FeAuSi2 (space group R-3m) / r2SCAN / theoretical band gap Eg 0.0 eV